compound; space group; system; method; mean lattice thermal conductivity at 300 K by the Boltzmann equation in a learned potential [W/(m K)]; lattice thermal conductivity in its best direction at 300 K by the Boltzmann equation in a learned potential [W/(m K)]; lattice thermal conductivity in its worst direction at 300 K by the Boltzmann equation in a learned potential [W/(m K)]; ratio of the best direction's lattice thermal conductivity to the worst's at 300 K by the Boltzmann equation in a learned potential; mean lattice thermal conductivity with one isotope of each element at 300 K by the Boltzmann equation in a learned potential [W/(m K)]; mean width of the phonons, as a share of their frequency, at 300 K by the Boltzmann equation in a learned potential [%]
Dy3BiGe3S12; R3c; temperature: 300; Boltzmann equation in PET-OMat, on a structure that the potential relaxed and DFT didn't; 0.32; 0.41; 0.28; 1.47; 0.33; 7.2
PtGe2O6; P-31m; temperature: 300, grain: 20; Boltzmann equation in PET-MAD (on a structure that the potential relaxed and DFT didn't); 44.40; 47.00; 43.1; 1.09; 46.00; 0.7
Zr2N2Se; P-3m1; temperature: 300; Boltzmann equation in PET-MAD (on a structure that the potential relaxed and DFT didn't); 12.30; 14.20; 8.60; 1.65; 13.00; 1.1
NaCuRh2O4; P-3m1; temperature: 300; Boltzmann equation in PET-MAD, on a structure that the potential relaxed and DFT didn't; 32.20; 43.56; 9.47; 4.60; 32.81; 1.0
RbP (rubidium monophosphide); P2_12_12_1; temperature: 300; Boltzmann equation in PET-MAD, on a structure that the potential relaxed and DFT didn't; 0.46; 0.76; 0.30; 2.56; 0.46; 5.3
LaAuO3; Pnma; temperature: 300; Boltzmann equation in PET-MAD, on a structure that the potential relaxed and DFT didn't; 5.29; 8.36; 2.62; 3.19; 5.30; 1.8
La4O4TeS; P4/mmm; temperature: 300; Boltzmann equation in PET-MAD, on a structure that the potential relaxed and DFT didn't; 5.70; 7.62; 1.86; 4.08; 5.75; 2.2
IrSbS; Pmn21; temperature: 300; Boltzmann equation in PET-MAD, on a structure that the potential relaxed and DFT didn't; 29.08; 35.35; 25.77; 1.37; 29.63; 0.3
Sr2CSO6; Pm; temperature: 300; Boltzmann equation in PET-MAD, on a structure that the potential relaxed and DFT didn't; 1.65; 2.08; 1.22; 1.71; 1.67; 5.1
Cs4HgP2; R-3m; temperature: 300; Boltzmann equation in PET-MAD (on a structure that the potential relaxed and DFT didn't); 0.60; 0.60; 0.50; 1.23; 0.60; 4.4
Ba2As3P4Br; P21/m; temperature: 300; Boltzmann equation in PET-OMAD, on a structure that the potential relaxed and DFT didn't; 0.50; 0.50; 0.49; 1.02; 0.50; 4.0
NaNbB2O6; R-3; temperature: 300, grain: 20; Boltzmann equation in PET-MAD, on a structure that the potential relaxed and DFT didn't; 5.15; 6.63; 2.19; 3.03; 5.21; 2.8
ZrPtGe; F-43m; temperature: 300; Boltzmann equation in PET-MAD (on a structure that the potential relaxed and DFT didn't); 13.10; 13.10; 13.1; 1.00; 13.60; 0.6
Li2PdF4; C2/m; temperature: 300; Boltzmann equation in PET-MAD, on a structure that the potential relaxed and DFT didn't; 2.71; 3.24; 2.20; 1.47; 2.72; 6.1
CuRhO2; P6_3/mmc; temperature: 300; Boltzmann equation in PET-MAD, on a structure that the potential relaxed and DFT didn't; 55.65; 58.64; 49.69; 1.18; 57.61; 1.6
CsRbGeSe3; C2/m; temperature: 300; Boltzmann equation in PET-MAD, on a structure that the potential relaxed and DFT didn't; 0.36; 0.44; 0.26; 1.66; 0.37; 7.9
Na3InO2F2; R-3m; temperature: 300; Boltzmann equation in PET-MAD (on a structure that the potential relaxed and DFT didn't); 7.70; 10.60; 1.80; 5.96; 7.70; 2.4
delafossite YCuO2; R-3m; temperature: 300, grain: 20; Boltzmann equation in PET-MAD, on a structure that the potential relaxed and DFT didn't; 22.22; 26.36; 20.15; 1.31; 22.45; 1.6
Li2CdGeO4; Pmn21; temperature: 300; Boltzmann equation in PET-MAD, on a structure that the potential relaxed and DFT didn't; 6.49; 9.07; 4.42; 2.05; 6.67; 1.7
K4PtS2; R-3m; temperature: 300; Boltzmann equation in PET-MAD, on a structure that the potential relaxed and DFT didn't; 1.52; 1.54; 1.48; 1.04; 1.52; 4.0
Ba3Co(CN)3; P6_3/m; temperature: 300; Boltzmann equation in PET-MAD, on a structure that the potential relaxed and DFT didn't; 1.74; 2.95; 1.13; 2.61; 1.75; 7.1
CaI2 (calcium iodide); Pbcn; temperature: 300; Boltzmann equation in PET-MAD, on a structure that the potential relaxed and DFT didn't; 0.86; 0.96; 0.77; 1.25; 0.86; 3.2
CsP2N3F2; Fdd2; temperature: 300; Boltzmann equation in PET-MAD, on a structure that the potential relaxed and DFT didn't; 2.34; 2.87; 1.84; 1.56; 2.34; 2.0
La2GeBr2; R-3m; temperature: 300; Boltzmann equation in PET-MAD, on a structure that the potential relaxed and DFT didn't; 2.52; 3.64; 0.27; 13.73; 2.54; 1.4
2H delafossite CuCoO2; -; temperature: 300; Boltzmann equation in PET-MAD, on a structure that the potential relaxed and DFT didn't; 104.03; 107.44; 97.19; 1.11; 107.58; 1.2
BaGa2Te4; Cccm; temperature: 300; Boltzmann equation in PET-MAD, on a structure that the potential relaxed and DFT didn't; 1.57; 2.31; 1.11; 2.08; 1.59; 1.5
BaBrCl (barium bromide chloride); Amm2; temperature: 300; Boltzmann equation in PET-MAD, on a structure that the potential relaxed and DFT didn't; 0.53; 0.55; 0.51; 1.09; 0.53; 6.3
ThCu2P2; P-3m1; temperature: 300; Boltzmann equation in PET-MAD, on a structure that the potential relaxed and DFT didn't; 4.70; 6.35; 1.41; 4.50; 4.73; 2.1
marcasite-type osmium diantimonide; -; temperature: 300; Boltzmann equation in PET-MAD, on a structure that the potential relaxed and DFT didn't; 20.68; 23.25; 18.35; 1.27; 21.23; 0.3
Mg2PbP2; P-3m1; temperature: 300; Boltzmann equation in PET-MAD, on a structure that the potential relaxed and DFT didn't; 1.20; 1.37; 0.88; 1.56; 1.22; 6.6
CsGaOCl2; Pbcm; temperature: 300; Boltzmann equation in PET-MAD, on a structure that the potential relaxed and DFT didn't; 0.78; 1.45; 0.44; 3.34; 0.79; 4.9
ScNiP; F-43m; temperature: 300; Boltzmann equation in PET-MAD, on a structure that the potential relaxed and DFT didn't; 8.23; 8.23; 8.23; 1.00; 8.32; 1.3